{"compound": "InGaZnO4:Ce (R3m, 11.1% substitution on the In site, [Ce] = 1.4×10²¹ cm⁻³)", "system": "Ga/Zn layer-ordered crystal, periodic neutral dopants, pristine r2SCAN cell, no SOC", "method": "DFT (r2SCAN)", "remark": "not checked against measurements; dopant states pin the Fermi level, so the carrier count is an estimate", "mean energy of the lowest majority-spin Ce f level in the conduction band (above the valence band edge) [eV]": 2.62, "bottom of the lowest majority-spin Ce f level in the conduction band (above the valence band edge) [eV]": 2.59, "top of the lowest majority-spin Ce f level in the conduction band (above the valence band edge) [eV]": 2.69, "filling of the lowest majority-spin Ce f level in the conduction band [%]": 74, "share on Ce of the lowest majority-spin Ce f level in the conduction band [%]": 93}